Computed values

Q: What does MACE-MPA-0+D3(BJ) (machine-learned potential) give for the (100) surface plane of GaAl4P5 (I-4m2) (5.8 Å slab)?
A: The surface energy is 1.08 J/m².

Task: estimate the GGA-PBE result for the (100) surface plane of MnP-type nickel germanide (5.4 Å slab).
Answer: surface energy 1.54 J/m²